At the an optimally tuned hybrid (PBE-based) level, double perovskite LiLa2NbO6 shows a tuned percentage of short-range HF exchange of 22.2 % and a ⟨r²⟩ − ⟨r⟩² of the Wannier function used for tuning of 1.45 Å².